DFT results

an As vacancy near the interface of Al2O3 on Ga-terminated GaAs(001) (1.7 Å into the GaAs from interface 1, the upper cation-terminated (001) face of GaAs against Al2O3) was studied in DFT-r2SCAN (remark: one site in one model; a metastable level in HSE06; the defect moves or rebonds away from this site; includes a wider rearrangement of the stack; a lower state of another sort isn't counted; the same calculation in HSE06 missed its lab check), where its thermodynamic charge transition level ε(+1/0) referenced to the GaAs valence band maximum equals 0.64 eV.
Within HISS, an As-vacancy defect close to the HfO$_{2}$-on-GaAs(001) interface (GaAs termination: Ga) (1.8 Å into the GaAs from interface 1, the upper cation-terminated (001) face of GaAs against HfO2, at a site bonded to 4 Ga) (remark: one site in one model; the defect moves or rebonds away from this site; not converged with the cell's size; the same calculation in HSE06 missed its lab check) is found to have a thermodynamic charge transition level ε(-1/-3) referenced to the GaAs valence band maximum of 1.21 eV.
near-interface P vacancy in a pseudomorphic In$_{0.5}$Ga$_{0.5}$P/GaAs(001) heterostructure (0.7 Å into the In0.5Ga0.5P from interface 1, at a site bonded to 3 Ga + 1 In) was studied in HISS (remark: one site in one model; a metastable level in HSE06; the same calculation in HSE06 missed its lab check), where its thermodynamic charge transition level ε(+3/+2) referenced to the GaAs valence band maximum equals 0.05 eV.
Within HISS, an interstitial H atom near the interface of Al$_{0.25}$Ga$_{0.75}$As strained in-plane to GaAs(001) (5.7 Å into the GaAs from interface 1, bonded to 1 As + 1 Ga at charge +1, bonded to 1 Ga at charge -1) (remark: one site in one model; a metastable level in HSE06; its depth differs with its charge; the same calculation in HSE06 missed its lab check) is found to have a thermodynamic charge transition level ε(0/-1) referenced to the GaAs valence band maximum of 0.62 eV.